At the r²SCAN, with the LDA for the positron level, tetragonal CdSn2Tb (space group P4/mmm) shows a bulk positron lifetime of 177 ps.

According to r²SCAN, with the LDA for the positron, orthorhombic CGaZr3 (space group Cmcm) has a bulk positron lifetime of 153 ps.

At the r²SCAN, with the LDA for the positron level, orthorhombic GaOY3 (space group Cmcm) shows a bulk positron lifetime of 179.2 ps.

At the r²SCAN, with the LDA for the positron level, tetragonal N4NbZr4 (space group I4/m) shows a bulk positron lifetime of 137 ps.